- diamond cubic Si (Fd-3m), C on Si's site next to interstitial F, charge -1, Cs but nearly C2v symmetry, local vibrational mode: the 2nd highest of 3: RPBE at r2SCAN's lattice harmonic frequency calculated in the 64-atom host supercell with one k-point 634 cm⁻¹
- α-cristobalite SiO$_2$(101) slab bearing 4.9 single silanols (≡Si-OH) per square nanometer of surface, band of the antisymmetric Si-Cl stretch of Cl bonded to Si (mixed with the skeletal bend at Si bonded to C, two Cl and O; one mode per cell) at the reacting site after the step O-H* + Si(nPr)Cl3 → O-Si(nPr)Cl2* + HCl, A$_{cell}$ = 1.6 nm²: r2SCAN+rVV10 (remark: such values missed their lab check in r2SCAN+rVV10; the product may have lower forms) ω$_{harm}$ 580 cm⁻¹, harmonic vibrational frequency upon H-to-D isotopic substitution 573 cm⁻¹
- monoclinic HfO$_2$ (No. 14), defect pair of a nitrogen dopant on an oxygen site and an indium dopant on a hafnium site, charge +4, at a 3-fold site of O, C1 symmetry, local vibrational mode: the 3rd highest of 3: HSE06 at r2SCAN's lattice (remark: its lab check passed, but had no case like this; the structure may be metastable in r2SCAN) harmonic vibrational wavenumber 924 cm⁻¹
- α-Al$_2$O$_3$ (No. 167), defect pair of a chlorine dopant on an oxygen site and a carbon dopant on an aluminum site, charge +2, C1 symmetry, local vibrational mode: the 2nd highest of 3: PBEsol at r2SCAN's lattice (remark: its lab check passed, but had no case like this) harmonic vibrational wavenumber 1430 cm⁻¹